Computed values

MoP2 (Cmc21), (100) biaxial strain, ε = +1% | vdW-DF3-opt1 | density of states within about 0.2 eV of the Fermi level 0.167 states/eV per atom | energy relative to the unstrained cell 3.560 meV/atom | mean in-plane stress, positive in tension 3.849 GPa
Sc4SbTe4 (C2/m), uniaxially strained by -3% along [001], zero transverse strain | r2SCAN+D3(BJ)-ATM | density of states within about 0.2 eV of the Fermi level 0.319 states/eV per atom | energy relative to the unstrained cell 6.788 meV/atom | uniaxial stress, positive in tension -2.753 GPa
Ag2CuSbS4 (I-42m) | DFT (LDA) | density of states within about 0.2 eV of the Fermi level 0.178 states/eV per atom
LaPtAs (I41md), (110) biaxial strain, ε = -1.5% | OFR2 | density of states within about 0.2 eV of the Fermi level 0.450 states/eV per atom | energy relative to the unstrained cell 6.530 meV/atom | mean in-plane stress, positive in tension -3.093 GPa
Ti3Pt4 (I4/mmm), uniaxial strain ε = -1.6% along [100] | HSEsol | density of states within about 0.2 eV of the Fermi level 0.502 states/eV per atom | energy relative to the unstrained cell 1.367 meV/atom | uniaxial stress, positive in tension -1.644 GPa
HfAgPtZn (I-4m2) | DFT (r2SCAN) | density of states within about 0.2 eV of the Fermi level 0.502 states/eV per atom | mean Fermi velocity 5.402 10⁵ m/s | Drude plasma energy (mean over directions) 4.873 eV | Drude plasma energy (in the basal plane) 4.888 eV | Drude plasma energy (along c) 4.845 eV | resistivity times mean free path, ρλ (mean over directions) 12.15 10⁻¹⁶ Ω m²
LaCeIr2Ga6 (Amm2), +1% biaxial strain in the (001) plane | PBEsol+SOC | density of states within about 0.2 eV of the Fermi level 1.286 states/eV per atom
Sc2S (P-3m1), uniaxial strain ε = +1.2% along [1-100] | DFT-PBEsol | density of states within about 0.2 eV of the Fermi level 0.963 states/eV per atom | mean Fermi velocity 2.205 10⁵ m/s | energy relative to the unstrained cell 1.063 meV/atom | uniaxial stress, positive in tension 1.241 GPa
InZrCu4 (F-43m) | HISS | density of states within about 0.2 eV of the Fermi level 0.471 states/eV per atom
InSb (I4/m) | TM | density of states within about 0.2 eV of the Fermi level 0.492 states/eV per atom
CaCu4In (F-43m), uniaxially strained by +1.5% along [001], zero transverse strain | HSE03 | density of states within about 0.2 eV of the Fermi level 0.416 states/eV per atom | energy relative to the unstrained cell 1.355 meV/atom | uniaxial stress, positive in tension 1.732 GPa
MgSc2Pd3 (P4/mmm), 2.5 GPa | hybrid DFT (HSE06) (remark: doubtful) | density of states within about 0.2 eV of the Fermi level 0.435 states/eV per atom
TiIr5P (P4/mmm), in the TiPt5P lattice | HISS | density of states within about 0.2 eV of the Fermi level 0.312 states/eV per atom
V2CuC (R3m), on the lattice of V2RhC | SOGGA | density of states within about 0.2 eV of the Fermi level 0.918 states/eV per atom | mean Fermi velocity 2.325 10⁵ m/s
Hf2Ti2O (P4/mmm) | rev-vdW-DF2 | density of states within about 0.2 eV of the Fermi level 0.833 states/eV per atom
NiAlP (F-43m) | SCAN | density of states within about 0.2 eV of the Fermi level 0.149 states/eV per atom